First-principles data

We ran r²SCAN+rVV10 on orthorhombic FrCuPuTe₃ (francium copper plutonium telluride) (Cmcm) and found that its electron density of states mass is 13 m_e, its effective density of conduction states at 300 K is 1.2e+21 per cm³, its distance to the next conduction band of its spin is 0.00 eV, its hole mass is 2.8 m_e, its hole density of states mass is 3.8 m_e and its effective density of valence states at 300 K is 1.9e+20 per cm³.
We ran r²SCAN on rhombohedral Mg₂ZrSnO₆ (magnesium zirconium tin oxide) (R3) and found that its electron density of states mass is 0.55 m_e, its effective density of conduction states at 300 K is 1e+19 per cm³, its distance to the next conduction band is 1.05 eV, its hole mass is 5.3 m_e, its hole density of states mass is 17 m_e and its effective density of valence states at 300 K is 1.8e+21 per cm³.
When triclinic FeGa₂SeS₃ (P1) is calculated with r²SCAN, the electron density of states mass is 3.4 m_e, the effective density of conduction states at 300 K is 1.6e+20 per cm³, the distance to the next conduction band of its spin is 0.49 eV, the hole mass is 5.4 m_e, the hole density of states mass is 7.4 m_e and the effective density of valence states at 300 K is 5.1e+20 per cm³.
When C8H7NS (P21) is calculated with r²SCAN+rVV10, the electron density of states mass is 2.6 m_e, the effective density of conduction states at 300 K is 1.1e+20 per cm³, the distance to the next conduction band is 0.34 eV, the hole mass is 5.4 m_e, the hole density of states mass is 6.1 m_e and the effective density of valence states at 300 K is 3.8e+20 per cm³.
When rhombohedral CaZr(SO₄)₃ (R3c) is calculated with r²SCAN, the electron density of states mass is 11 m_e, the effective density of conduction states at 300 K is 8.8e+20 per cm³, the distance to the next conduction band is 0.00 eV, the hole mass is 14 m_e, the hole density of states mass is 16 m_e and the effective density of valence states at 300 K is 1.6e+21 per cm³.
When triclinic C₃₆H₃₀N₄ (P1̄) is calculated with r²SCAN+rVV10, the electron density of states mass is 8.1 m_e, the effective density of conduction states at 300 K is 5.8e+20 per cm³, the distance to the next conduction band is 1.93 eV, the hole mass is 24 m_e, the hole density of states mass is 13 m_e and the effective density of valence states at 300 K is 1.2e+21 per cm³.
We ran r²SCAN+rVV10 on triclinic C₇H₉Cl₃GaN (P1̄) and found that its electron density of states mass is 9.7 m_e, its effective density of conduction states at 300 K is 7.6e+20 per cm³, its distance to the next conduction band is 0.01 eV, its hole mass is 6.2 m_e, its hole density of states mass is 8.3 m_e and its effective density of valence states at 300 K is 6e+20 per cm³.
We ran r²SCAN+rVV10 on orthorhombic C₁₉H₂₀O (Cmc2₁) and found that its electron density of states mass is 17 m_e, its effective density of conduction states at 300 K is 1.7e+21 per cm³, its distance to the next conduction band is 0.00 eV, its hole density of states mass is 27 m_e, its effective density of valence states at 300 K is 3.5e+21 per cm³ and its distance to the next valence band is 0.00 eV.
When orthorhombic RbNb₃O₈ (rubidium niobium oxide) (Pmmn) is calculated with r²SCAN, the electron density of states mass is 2.6 m_e, the effective density of conduction states at 300 K is 1e+20 per cm³, the distance to the next conduction band is 0.01 eV, the hole mass is 7.3 m_e, the hole density of states mass is 11 m_e and the effective density of valence states at 300 K is 8.5e+20 per cm³.
When cubic TlAg₃TiTe₄ (thallium silver titanium telluride) (P4̄3m) is calculated with r²SCAN+rVV10, the electron density of states mass is 5.8 m_e, the effective density of conduction states at 300 K is 3.5e+20 per cm³, the distance to the next conduction band is 0.17 eV, the hole mass is 0.64 m_e, the hole density of states mass is 2.0 m_e and the effective density of valence states at 300 K is 7.2e+19 per cm³.
We ran r²SCAN on rhombohedral CaMgS₂ (calcium magnesium sulfide) (R3̄m) and found that its electron density of states mass is 1.1 m_e, its effective density of conduction states at 300 K is 3e+19 per cm³, its distance to the next conduction band is 1.50 eV, its hole mass is 0.78 m_e, its hole density of states mass is 0.87 m_e and its effective density of valence states at 300 K is 2e+19 per cm³.
We ran r²SCAN on monoclinic CsRb₂GdF₆ (cesium rubidium gadolinium fluoride) (C2/m) and found that its electron density of states mass is 0.37 m_e, its effective density of conduction states at 300 K is 5.6e+18 per cm³, its distance to the next conduction band of its spin is 0.31 eV, its distance to the conduction bottom of the other spin is 0.05 eV, its hole mass is 20 m_e and its hole density of states mass is 17 m_e.